Simulation summary

LDA run on pyrite-type manganese ditelluride finished: cell parameter a = 6.271 Å; vs experimental value: a = 6.94 Å (cP12)